Computed values

## AlCo2Ge2 (P-3m1), biaxial ε_∥ = +2%, (0001) plane
r2SCAN meta-GGA results
(0001) out-of-plane strain: -1.042 %